DFT results

r²SCAN+D4 run on Bi2AsS2 (space group C2/m) finished: E_f = -0.30 eV per atom
r2SCAN meta-GGA run on Ba2Ga2Se5 (space group Pbca) finished: E_f = -1.53 eV per atom
r2SCAN meta-GGA run on LiBe2AlO4 (space group R-3m) finished: E_f = -2.94 eV per atom
r2SCAN meta-GGA run on Ti2VAl (space group Fm-3m), ISPIN = 1 finished: E_f = -0.17 eV per atom
r2SCAN meta-GGA run on In2MoO3 (space group P1) finished: E_f = -1.54 eV per atom
r2SCAN meta-GGA run on WFe5B2 (space group I4/mcm) finished: E_f = 0.20 eV per atom
r2SCAN meta-GGA run on BiGa3O6 (space group C2/c) finished: E_f = -1.86 eV per atom
r2SCAN meta-GGA run on Cu2NiIn (space group Fm-3m) finished: E_f = 0.03 eV per atom
r2SCAN meta-GGA run on Ni3Fe5AlCr3O15N (space group Cm) finished: E_f = -1.85 eV per atom
r2SCAN meta-GGA run on YZn2MoO6 (space group Pca21) finished: E_f = -2.35 eV per atom
r2SCAN meta-GGA run on BaCu4N2 (space group P-1) finished: E_f = -0.23 eV per atom
r2SCAN meta-GGA run on Ti12Fe12N5 (space group F-43m) finished: E_f = -0.77 eV per atom
r²SCAN+rVV10 run on Au2UTe6 (space group P21/m) finished: E_f = -0.33 eV per atom
r²SCAN+U run on Mn4B6PoO12 (space group I-43m) finished: E_f = -2.31 eV per atom
r2SCAN meta-GGA run on Mn2NF (space group Pna2_1) finished: E_f = -1.23 eV per atom
r²SCAN+rVV10 run on RhSiSe3Cl (space group P21/m) finished: E_f = -0.66 eV per atom
r²SCAN+U+rVV10 run on Ga2SnVO4 (space group P-1) finished: E_f = -1.89 eV per atom
r2SCAN meta-GGA run on Rb2CdOF2 (space group Immm) finished: E_f = -2.15 eV per atom
r²SCAN+rVV10 run on AlNbMoO7 (space group C2/m), no spin finished: E_f = -2.61 eV per atom
HSE06 hybrid DFT run on Sr4VO6 (space group I4/mmm) finished: E_f = -2.83 eV per atom
r2SCAN meta-GGA run on BiRu2O6 (space group P-31m) finished: E_f = -1.17 eV per atom
r2SCAN meta-GGA run on Nd2ScGe2 (space group P4/mbm) finished: E_f = -0.90 eV per atom
r2SCAN meta-GGA run on BaY2SnSe6 (space group P2_1/m) finished: E_f = -1.67 eV per atom
r2SCAN meta-GGA run on zinc tin phosphide (space group P-42c) finished: E_f = -0.27 eV per atom [observed: ZnSnP2 (I-42d): formation enthalpy -86.6 kJ/mol]
r²SCAN+rVV10 run on NiCu2GaP4 (space group Pmn2_1) finished: E_f = -0.14 eV per atom
r2SCAN meta-GGA run on VCrGe2 (space group P2_1), ISPIN = 1 finished: E_f = -0.02 eV per atom
r²SCAN+rVV10 run on gallium(I) selenide (space group P-3m1) finished: E_f = -0.41 eV per atom
r²SCAN+rVV10 run on MgSc2HfSe6 (space group R3), ISPIN = 1 finished: E_f = -1.74 eV per atom
r2SCAN meta-GGA run on NaAg(NO3)F (space group P2_12_12_1) finished: E_f = -1.03 eV per atom
r²SCAN+rVV10 run on SiAs2S5 (space group P2_12_12_1) finished: E_f = -0.35 eV per atom
r2SCAN meta-GGA run on BaZrNbSe5 (space group P-1) finished: E_f = -1.57 eV per atom
r2SCAN meta-GGA run on Zr3N (space group Pnma) finished: E_f = -1.01 eV per atom